DFT results

strontium titanium oxide (SrTiO3) (R-3c, #167) | r²SCAN+rVV10 | total magnetic moment per atom 0.0 μB per atom